{"compound": "GaN", "system": "Al-Mn pair (Al_Ga–Mn_Ga), charge 0, spin 2, about Cs symmetry, nucleus: Mn with 4 N at 1.95 to 2.02 Å, part of the defect and with the most spin", "method": "r2SCAN on HSE06 geometries", "remark": "not checked against measurements", "nuclear quadrupole coupling constant of ⁵⁵Mn [MHz]": -43.6}